DFT results

Al1 As1 In1 Sb1 in P3m1, #156 was studied in PBEsol, where its softest optical mode frequency at q = 0 (negative if unstable) equals 34.64 1/cm.

MoSSe in P-6m2 (+2.25% shear strain between [11-20] and [1-100]) was studied in PBE+D3(BJ), where its softest optical mode frequency at q = 0 (negative if unstable) equals 32.77 1/cm.

Within MACE-MPA-0 (machine-learned potential), Ag2 Cu1 Sn1 in P3m1, #156 is found to have a softest optical mode frequency at q = 0 (negative if unstable) of 49.98 1/cm.

Within SevenNet-0+D3(BJ) (machine-learned potential), Bi1 Sb1 Se1 Te2 in P2_1/m, #11 is found to have a softest optical mode frequency at q = 0 (negative if unstable) of 30.01 1/cm.

Ge1 Si1 in Ama2, #40 (uniaxial [100] strain of -0.8%) was studied in PBEsol, where its softest optical mode frequency at q = 0 (negative if unstable) equals 63.64 1/cm.

gamma-TiAl in P4/mmm, #123 (+2.4% isotropic strain within the (100) plane) was studied in PBEsol, where its softest optical mode frequency at q = 0 (negative if unstable) equals 251.4 1/cm.

Sb1 Sc1 Se2 Te1 in P2/m, #10 was studied in PET-MAD-S 1.6+D3(BJ) (machine-learned potential), where its softest optical mode frequency at q = 0 (negative if unstable) equals 57.67 1/cm.

Within AM05, cubic Cu3N (uniaxial [001] strain of -1.2%) is found to have a softest optical mode frequency at q = 0 (negative if unstable) of 70.52 1/cm.

Within PBE+D3(BJ), Br1 P1 Ti1 in P3m1, #156 (-1.5% isotropic strain within the (0001) plane) is found to have a softest optical mode frequency at q = 0 (negative if unstable) of 120.2 1/cm.

Within SevenNet-l3i5 (machine-learned potential), Ga1 S1 Se1 Tl1 in R3m, #160 is found to have a softest optical mode frequency at q = 0 (negative if unstable) of 39.02 1/cm.

Within PBE, Al1 As3 Ga1 In1 in P3m1, #156 (uniaxial [11-20] strain of +1.5%) is found to have a softest optical mode frequency at q = 0 (negative if unstable) of 45.10 1/cm.

Within MACE-MPA-0 (machine-learned potential), Cu2CdZnO4 in P4/mmm is found to have a softest optical mode frequency at q = 0 (negative if unstable) of 75.06 1/cm.

Within PET-MAD-S 1.6 (machine-learned potential), 413 MAX phase Ti4AlN3 (+2% equibiaxial strain in (0001), other strain components zero) is found to have a softest optical mode frequency at q = 0 (negative if unstable) of 68.18 1/cm.

Within revPBE, CuAu-type NaBi (P = 1.5 GPa) is found to have a softest optical mode frequency at q = 0 (negative if unstable) of 105.5 1/cm.

Within EAM (force field), Fe3 Pd1 in P-6m2, #187 is found to have a softest optical mode frequency at q = 0 (negative if unstable) of 65.27 1/cm.

Cd1 Li3 in Fm-3m, #225 was studied in PBE, where its softest optical mode frequency at q = 0 (negative if unstable) equals 172.6 1/cm.

Mg2PBr in P3m1 was studied in PBE, where its softest optical mode frequency at q = 0 (negative if unstable) equals 66.50 1/cm.

Within PBEsol, half-Heusler ScAuSn in F-43m (-1.5% uniaxial strain along [001]) is found to have a softest optical mode frequency at q = 0 (negative if unstable) of 162.5 1/cm.

Within PBEsol+D3(BJ), InAl2BP4 in P3m1 (+1.5% uniaxial strain along [0001]) is found to have a softest optical mode frequency at q = 0 (negative if unstable) of 49.05 1/cm.

Within PBEsol, hexagonal close-packed Lu is found to have a softest optical mode frequency at q = 0 (negative if unstable) of 73.37 1/cm.

Within r²SCAN, InScN2 in R3m is found to have a softest optical mode frequency at q = 0 (negative if unstable) of 110.2 1/cm.

Within r²SCAN, C2 Ta1 Ti1 in P4/mmm, #123 (uniaxial [100] strain of -1%) is found to have a softest optical mode frequency at q = 0 (negative if unstable) of 239.2 1/cm.

Within PBEsol, C2 Ge1 Si1 in P3m1, #156 is found to have a softest optical mode frequency at q = 0 (negative if unstable) of 201.8 1/cm, a mean high-frequency relative permittivity of 7.578, a n_∞ (orientational average) of 2.753 and a n_e − n_o of 0.081.

Within PBE, C1 Ca1 N2 in R-3m, #166 (applied [0001]–[1-100] shear of +4.5%) is found to have a softest optical mode frequency at q = 0 (negative if unstable) of 232.2 1/cm, a mean high-frequency relative permittivity of 3.353 and a n_∞ (orientational average) of 1.831.

MnCu3 in P4/mmm was studied in PET-OMat-S (machine-learned potential) (remark: not the ground state), where its softest optical mode frequency at q = 0 (negative if unstable) equals 130.2 1/cm.

Al1 Ga1 N1 P1 in P3m1, #156 was studied in MACE-MPA-0 (machine-learned potential), where its softest optical mode frequency at q = 0 (negative if unstable) equals 137.3 1/cm.

Within SevenNet-0 (machine-learned potential), Li1 Mn2 Se4 in Fd-3m, #227 is found to have a softest optical mode frequency at q = 0 (negative if unstable) of 52.04 1/cm.

Within PW91, Au1 Zn3 in Pm-3m, #221 is found to have a softest optical mode frequency at q = 0 (negative if unstable) of 114.1 1/cm.

N2 Si1 Zn1 in P3m1, #156 (uniaxial [0001] strain of +1%) was studied in PBEsol, where its softest optical mode frequency at q = 0 (negative if unstable) equals 163.1 1/cm.

Ge1 Pb9 Sn6 in R3m, #160 was studied in PET-MAD-S 1.6 (machine-learned potential), where its softest optical mode frequency at q = 0 (negative if unstable) equals 11.80 1/cm.

Within PBE+D3(BJ), Se in P3_121, #152 (+2% equibiaxial strain in (0001), other strain components zero) is found to have a softest optical mode frequency at q = 0 (negative if unstable) of 117.8 1/cm.

O6 Pb2 Ta1 Tl1 in Fm-3m, #225 was studied in SevenNet-l3i5 (machine-learned potential), where its softest optical mode frequency at q = 0 (negative if unstable) equals -187.6 1/cm.